{"compound": "Rh3NiB2", "space_group": "C2/m, monoclinic", "system": "(100) surface plane, 16.4 Å thick film", "method": "DFT-PBEsol", "surface energy [J m⁻²]": 2.5}
{"compound": "Fe4Pt3Ni", "space_group": "P4/mmm, tetragonal", "system": "(110) surface plane, 7.5 Å thick film", "method": "SOGGA", "remark": "doubtful: it includes the strain energy of another functional's geometry", "surface energy [J m⁻²]": 2.7}
{"compound": "Y2PtIn", "space_group": "P4/mmm", "system": "(110) surface, 7.5 Å film", "method": "optB88-vdW", "remark": "doubtful: it includes the strain energy of another functional's geometry", "surface energy [J m⁻²]": 1.2}
{"compound": "Co4Ni", "space_group": "Immm, orthorhombic", "system": "(001) surface plane, 6.1 Å thick film", "method": "DFT-PBEsol", "surface energy [J m⁻²]": 2.9}
{"compound": "CuMnBiSe3", "space_group": "P21/m, monoclinic", "system": "(010) surface plane, 5.9 Å thick film", "method": "DFT-PBEsol", "remark": "not the ground state", "surface energy [J m⁻²]": 0.4}
{"compound": "LaRhIn", "space_group": "P-62m, hexagonal", "system": "(10-10) surface plane, 6.5 Å thick film", "method": "r2SCAN+D3(BJ)", "surface energy [J m⁻²]": 1.3}
{"compound": "Ru2BiO6", "space_group": "P-31m", "system": "(11-20) surface, 5.2 Å film", "method": "MACE-MPA-0 (machine-learned potential)", "surface energy [J m⁻²]": 0.7}
{"compound": "Hf3Zr2CN4", "space_group": "I4mm", "system": "(110) surface, 6.8 Å film", "method": "hybrid DFT (HSE06)", "remark": "doubtful: it includes the strain energy of another functional's geometry", "surface energy [J m⁻²]": 1.5}
{"compound": "Nb5TiC6", "space_group": "C2/m, monoclinic", "system": "(010) surface plane, 9.4 Å thick film", "method": "DFT (r2SCAN)", "surface energy [J m⁻²]": 3.3}
{"compound": "sodium perrhenate", "space_group": "I41/a, tetragonal", "system": "(001) surface plane, 11.5 Å thick film", "method": "SevenNet-l3i5 (machine-learned potential)", "surface energy [J m⁻²]": 0.2}
{"compound": "CaPt4Ge2", "space_group": "P42/mnm, tetragonal", "system": "(001) surface plane, 3.9 Å thick film", "method": "r2SCAN+SOC", "remark": "doubtful: it includes the strain energy of another functional's geometry", "surface energy [J m⁻²]": 1.3}
{"compound": "Ba3In2Ge4", "space_group": "C2/m, monoclinic", "system": "(001) surface plane, 17.4 Å thick film", "method": "DFT (r2SCAN)", "surface energy [J m⁻²]": 0.5}
{"compound": "Zr2C", "space_group": "R-3m", "system": "(11-20) surface, 8.3 Å film", "method": "hybrid DFT (HSE06)", "remark": "doubtful: it includes the strain energy of another functional's geometry", "surface energy [J m⁻²]": 2.6}
{"compound": "Sc5Pd4Al", "space_group": "P4/mmm, tetragonal", "system": "(101) surface plane, 9.7 Å thick film", "method": "DFT-PBEsol", "surface energy [J m⁻²]": 1.8}
{"compound": "NaTbS2", "space_group": "R-3m, rhombohedral", "system": "(11-20) surface plane, 7.9 Å thick film", "method": "DFT-PBEsol", "surface energy [J m⁻²]": 0.9}
{"compound": "Ba2SeTe", "space_group": "Pmmn, orthorhombic", "system": "(100) surface plane, 11.9 Å thick film", "method": "HSEsol", "remark": "doubtful: it includes the strain energy of another functional's geometry", "surface energy [J m⁻²]": 0.6}
{"compound": "Ru", "space_group": "Fm-3m", "system": "(110) surface, 12.0 Å film", "method": "EAM (force field)", "surface energy [J m⁻²]": 2.9}
{"compound": "CaTiN2", "space_group": "Pmmn, orthorhombic", "system": "(100) surface plane, 9.0 Å thick film", "method": "DFT (LDA)", "remark": "doubtful: it includes the strain energy of another functional's geometry", "surface energy [J m⁻²]": 1.5}
{"compound": "CrIr", "space_group": "P4/mmm, tetragonal", "system": "(101) surface plane, 8.6 Å thick film", "method": "WC", "remark": "doubtful: it includes the strain energy of another functional's geometry", "surface energy [J m⁻²]": 2.7}
{"compound": "YScCS", "space_group": "R3m", "system": "(11-20) surface, 7.1 Å film", "method": "r2SCAN+D3(BJ)-ATM", "surface energy [J m⁻²]": 1.8}
{"compound": "CaHfNi2", "space_group": "P4/mmm, tetragonal", "system": "(110) surface plane, 4.5 Å thick film", "method": "DFT-PBEsol", "surface energy [J m⁻²]": 1.2}
{"compound": "CoPdNi", "space_group": "C2/m", "system": "(100) surface, 15.9 Å film", "method": "DFT-PBEsol", "surface energy [J m⁻²]": 2.1}
{"compound": "MgGa2Te4", "space_group": "I-42m, tetragonal", "system": "(101) surface plane, 10.7 Å thick film", "method": "DFT-PBEsol", "surface energy [J m⁻²]": 0.3}
{"compound": "HfTiMoCo", "space_group": "F-43m, cubic", "system": "(110) surface plane, 4.4 Å thick film", "method": "DFT-PBEsol", "surface energy [J m⁻²]": 2.2}